wz-Al0.67Sc0.33N:Ca,Ti with 8.33% Ca and 8.33% Ti as percentages of all cation sites, stress-free, one quasi-random Al24Sc16Ti4Ca4N48 cell, single domain by r2SCAN (remark: not checked against measurements) -> e31 piezoelectric coefficient -0.63 C/m², e15 piezoelectric coefficient -0.19 C/m², clamped-film piezoelectric coefficient e31,f -2.76 C/m²
transition state of the gas-phase oxidative addition CuCp + HCl → CuHCpCl, triplet path by ωB97X-D3(BJ) -> magnitude of the imaginary wavenumber 162 cm-1, sum of Hirshfeld charges on the atoms of the first reactant 0.29 e, α minus β electron population on the first reactant's atoms 1.51
α-cristobalite SiO2(101) with 4.9 single silanols per nm², band of the O-H stretch of weakly hydrogen-bonded OH bonded to Si and Zn (one mode per cell) at the reacting site before the step Zn-O-H* + Hf(NMe2)4 → Zn-O-Hf(NMe2)3* + HNMe2 (earlier: ZnMe2 binds at O-H and loses Me as CH4, then H2O replaces the grafted group's Me with OH, releasing CH4), 1.6 nm² cell by PBEsol (remark: not checked against measurements) -> out-of-plane IR intensity per cell 0.0 km/mol
adsorbed Co monomer on Pt(111) stretched biaxially by 1.5% by transition-state theory on r2SCAN+rVV10 with PBEsol's prefactor (remark: not checked against measurements; the slab's magnetism may be an artefact) -> single-path hopping rate in the most favorable direction at 25 °C 1.2e+09 s⁻¹, single-path hopping rate in the most favorable direction at 100 °C 6.2e+09 s⁻¹, single-path hopping rate in the most favorable direction at 250 °C 4e+10 s⁻¹, single-path hopping rate in the most favorable direction at 400 °C 1.1e+11 s⁻¹
4H-carborundum, C-S pair (C_i–S_C), on the hexagonal site of C, net spin 0 μB at charge 0 and 1 μB at charge -1 by HISS + one-dimensional multiphonon theory with HSE06 coupling (remark: it has rearranged away from the named sites; such values missed their lab check badly, and real capture can be far faster) -> direct NMP electron capture cross section, 300 K, charge state 0 8.5e-15 cm²
Si2N2O (space group Cmc21), N on O's site next to O on N's site, charge +1, spin 1/2, about C1 symmetry, nucleus: Si with 3 N at 1.66 to 1.70 Å and 1 O at 1.78 Å, 1.66 Å from the atom with the most spin by PBEsol on HSE06 geometries -> atomic spin population (Voronoi partitioning) 0.002 electrons
beta-Ga2O3 (space group C2/m), Be on Ga's site next to interstitial Li, charge +1, spin 1/2, on the Ga site with 4 O at a mean 1.84 Å, about Cs symmetry, nucleus: O with 1 Be at 1.56 Å and 2 Ga at 1.83 to 1.94 Å, 2.93 Å from the atom with the most spin, mean of 2 alike by DD-PBE0 on HSE06 geometries -> ¹⁷O isotropic hyperfine coupling constant -3.50 MHz, axial component of the ¹⁷O hyperfine tensor, (A∥ − A_iso)/2 -4.25 MHz, e²qQ/h for ¹⁷O 5.18 MHz, atomic spin population (Voronoi partitioning) 0.022 electrons
unpassivated (110) face of rutile-structured SnO2, ordered monolayer of the phosphonic acid C11H25O4P (R-PO(OH)2 → RPO3H* + H*, R = 11-hydroxyundecyl, H* on a surface anion) by rev-vdW-DF2 (remark: not checked against measurements; sensitive to the slab's thickness; a small difference, which magnifies errors; at one density or more, not every molecule is bonded to the surface; at one density or more, a proton has passed between the heads, so the equation gives their average form) -> reaction energy per additional molecule as coverage goes from 3.11 to 4.66 nm⁻² (negative if favourable) -2.2 eV
GaN (10-10) surface, otherwise clean, reaction In(CH3)2* + H* → InCH3* + CH4(g) (elimination from an adsorbed fragment; the group's CH3 leaves with the other site's H) at two bonded surface atoms (Ga-H and N-In(CH3)2), 1.32 nm² cell by RPBE//r2SCAN+rVV10 (remark: not checked against measurements; the surface rearranged as it relaxed) -> barrier height 2.08 eV, reverse barrier height with respect to the products in their adsorbed state 2.12 eV
a-Ga-Zn-O (cation ratio Ga:Zn = 1:1), Ga atom (with a share of the trapped electrons; neighbours O at 1.86, 1.90 and 1.95 Å; nearest metal Zn at 2.40 Å; 4.0 Å from the defect) at interstitial H (charge -1; as a hydroxyl; nearest metals Zn at 2.4 Å, Ga at 2.4 Å, Zn at 2.4 Å, Zn at 2.6 Å and Ga at 3.2 Å) by r2SCAN (remark: such values missed their lab check; a learned potential made the glass; metals trap two of the electrons; includes a lasting rearrangement of the glass) -> ⁷¹Ga QCC (C_Q) -23.8 MHz, quadrupolar asymmetry parameter η_Q 0.64
amorphous In-Ga oxide (In:Ga = 1:2), O atom (neighbours Ga at 1.86 Å (which has 5 O), Ga at 1.93 Å (5 O), In at 2.44 Å (6 O); 2.87 Å from the defect) at an O vacancy (charge +2; the missing O was bonded to 1 In and 2 Ga; nearest metals Ga at 2.1 Å, Ga at 2.4 Å, Ga at 2.8 Å, In at 3.2 Å and Ga at 3.4 Å), 1 eV broadening, energy scale calibrated to ZnO's measured peak by LAK with a full core hole on r2SCAN geometries (remark: such values missed their lab check; a learned potential made the glass; includes a lasting rearrangement of the glass) -> photon energy at which the O K-edge absorption cross section first reaches 0.25 Mb 531.22 eV, O K-edge XAS intensity-weighted average energy (IWAE, 528–548 eV) 538.29 eV, O K-edge XANES peak energy (peak 1 of 4) 532.6 eV, photon energy of O K-edge absorption peak 2 of 4 535.9 eV, O K-edge photoabsorption peak location (no. 3 of 4) 538.3 eV, oxygen K-edge absorption peak energy (4th of 4 peaks) 547.0 eV
an O vacancy near the interface of Al2O3 on Ga-terminated GaSb(001), 0.2 Å into the amorphous Al2O3 from interface 1, the upper cation-terminated (001) face of GaSb against Al2O3, total charge +1, reaction: H in the O vacancy → the vacancy + H on a nearby anion by HISS + transition-state theory with a kT/h prefactor (remark: one path at one site in one model; not checked against measurements) -> order of magnitude, log10(k/s⁻¹), of the forward rate with zero-point vibrational energy correction at 125 °C -12.8, order of magnitude, log10(k/s⁻¹), of the forward rate with zero-point vibrational energy correction at 400 °C -2.1
gaseous AlCl2(hmds), name: (bis(trimethylsilyl)amido)dichloroaluminium by binary-encounter-Bethe (BEB) theory on Hartree-Fock orbitals with an ωB97M-V threshold (remark: not checked against measurements) -> Maxwellian electron-impact ionization rate coefficient at T_e = 2 eV 5.1e-16 m³/s, Maxwellian electron-impact ionization rate coefficient at T_e = 3 eV 4.9e-15 m³/s, Maxwellian electron-impact ionization rate coefficient at T_e = 5 eV 3.7e-14 m³/s, Maxwellian electron-impact ionization rate coefficient at T_e = 10 eV 2.1e-13 m³/s
hydroxylated bixbyite In2O3(111) surface with 3.4 bridging OH groups per nm², surface In atom (bonded to 6 O; 1.7 Å below the adsorbate-free surface's top heavy atom) beside reacted acetylacetone (enol) (split into C5H7O2 (on In) and H (on O)), coverage 0.56 per nm² by PBEsol ΔSCF on r2SCAN+rVV10 geometries (remark: other products may be lower) -> In 3d5/2 binding energy shift relative to the substrate peak 0.27 eV
diffusion of Mg in the plane of the coincidence interface of Cu(111) with Si-terminated 3C-SiC(111), matched at 13:9 surface cells, rotated by 13.9°, SiC strained by -1.4% and -1.4% by PBEsol (remark: the same calculation in r2SCAN missed its lab check; an idealized interface) -> activation energy for diffusion along [-101] (including any defect formation energy) 1.89 eV, activation energy for diffusion along [1-21] (including any defect formation energy) 1.89 eV, change in diffusion activation energy from bulk to boundary (direction of lowest activation energy) 0.01 eV, activation energy in the easiest direction minus the bulk value, plus the segregation energy -0.20 eV
InGaZnO4 (R3m) with [Nb_Ga] = 4.9×10²⁰ cm⁻³ (4% of all Ga sites), crystal with Ga and Zn in separate layers, periodic array of neutral dopants, at the undoped r2SCAN lattice, site symmetry m, no spin-orbit coupling by r2SCAN (remark: not checked against measurements) -> E_F relative to the CB edge (undoped host, equal number of excess electrons, jellium countercharge) 1.140 eV
rutile TiO2 with 1 Lu for Ti and 1 Ta for Ti in 16 formula units, lowest arrangement found, stress-free, space group Cm, the ideal rutile cell's axes a ≤ b, single domain at 0 K and fixed strain by r2SCAN+rVV10 with PBEsol's Born charges and ε∞ (remark: this method missed its lab check; the rutile cell can't hold a distortion that may lower it; a very soft mode makes the permittivity uncertain along one axis; functionals disagree on how polar it is; the cell is polar, so this may be a frozen ferroelectric's response; undoped rutile TiO2 comes out much too soft) -> lowest principal static k-value 229, intermediate principal component of the diagonalized static dielectric tensor 484, maximum static dielectric eigenvalue ε_max 510
RuCl4* → RuCl3* + Cl* on Ru(0001) already carrying 7.9 × 10¹⁴ CO/cm², 1.02 nm² cell by r2SCAN+rVV10//rev-vdW-DF2 (remark: the same calculation in rev-vdW-DF2 missed its lab check on clean surfaces' barriers; may be bound too weakly, as this method favours another spin) -> activation barrier relative to the adsorbed reactant 0.44 eV, E_a,app (from the gas-phase reactant) -4.19 eV, change in transition-state energy from the clean surface, with both energies relative to the gas 2.25 eV
sapphire (aluminium oxide), Cu-N pair (Cu_i–N_O), charge -1, spin 1/2, about C1 symmetry by DD-PBE0 on HSE06 geometries (remark: this charge is never the stable one) -> spin population summed over all Al atoms 0.30 electrons, spin population summed over all Cu atoms 0.24 electrons, spin population summed over all N atoms 0.01 electrons, spin population summed over all O atoms 0.45 electrons
ordered AlSb0.125As0.875 (space group F-43m), B dopant on a Sb site (BSb), an ordered alloy by r2SCAN -> Bader charge on B for defect charge state q = -1 -2.78 e, Bader charge on B for defect charge state q = -2 -3.05 e
cubic aluminium arsenide, interstitial F (F_i), charge -1, no free-carrier scattering, 1e20 defects/cm³, 300 K, relaxation-time approximation by HSE06 (partly with r2SCAN force constants) + T-matrix and Boltzmann transport (remark: the same calculation in r2SCAN missed its lab check on dopants that give free carriers; the defect's scattering is probably a little low) -> 50% accumulation frequency of the lattice thermal conductivity 1.7 THz, phonon mean free path at 50% cumulative thermal conductivity 410 nm
diamond cubic elemental silicon (space group Fd-3m), Te-Sn pair (TeSi–SnSi), net spin 0 μB at charge +2 and 1 μB at charge +1 by HISS (remark: such barriers missed their lab check, and real ones can be far lower) -> non-radiative electron-capture barrier by Marcus theory, starting from charge state +2 0.89 eV
gaseous Nb(N(CH3)2)4(NH2NH) by ωB97X-D3(BJ) -> dipole moment 2.14 D
NiSi2 (nickel disilicide) (space group Fm-3m), interstitial Cr (Cr_i) by r2SCAN -> QTAIM atomic charge q(Cr) 0.42 e, atomic magnetic moment of chromium 0 Bohr magnetons, relaxation volume 5.4 Å3, nearest Cr–Si separation 2.42 Å, nearest Cr–Ni separation 2.72 Å